Calculated properties

Within r2SCAN meta-GGA, Ni2AgSn6 (C2/m) (+1.5% biaxial strain in the (001) plane) is found to have an atomic volume of 21.9 A^3/atom.

Within DFT-LDA, L12 Pt3Ag (Pm-3m) (+0.75% uniaxial strain along [111]) is found to have an average vF of 4.171 10⁵ m/s.